First-principles data

We ran a dielectric-dependent hybrid+SOC on the β-Ga₂O₃–β-AlIn₀.₂₅Ga₀.₇₅O₃ heterointerface, pseudomorphic on β-Ga₂O₃(010) (remark: this method failed a lab check: barrier for holes) and found that its valence band lineup (first layer measured from the second layer) is 0.0690 eV.
We ran DFT-r2SCAN on Ta5N8F in C2/m and found that its B0 is 212 GPa.
When the TiTe₂ (0001)/NaH (100) interface is calculated with r²SCAN+rVV10 (remark: this method failed a lab check: work of separation), the ideal work of separation (W_sep) is 0.257 J m⁻².
We ran r²SCAN+rVV10 on the PtSi (011)/LiF (100) interface (remark: this method failed a lab check: work of separation) and found that its ideal work of separation (W_sep) is 0.290 J m⁻².
We ran r²SCAN+rVV10 on the TiSi₂ (001) [Cmcm]/NaBr (100) interface and found that its shortest nearest-neighbor distance across the interface is 2.90 Å and its interfacial dipole is 0.718 eV.
We ran r²SCAN+rVV10 on the SrS (100)/PtS (101) interface and found that its ideal work of separation (W_sep) is 0.804 J m⁻², its shortest nearest-neighbor distance across the interface is 2.39 Å and its interfacial dipole is -2.18 eV.
When Ti₅Si₃ (0001)/tetragonal HfO₂ (101) is calculated with r²SCAN+rVV10 with HSE06 band edges (remark: this method failed a lab check: a barrier's change between two metals on one substrate), the n-type SBH is 1.42 eV and the p-type SBH is 4.88 eV.
We ran r²SCAN+rVV10 on the GaAs (110)/KSmS₂ (101̄4) interface and found that its ideal work of separation (W_sep) is 0.542 J m⁻², its shortest nearest-neighbor distance across the interface is 2.44 Å and its interfacial dipole is 1.36 eV.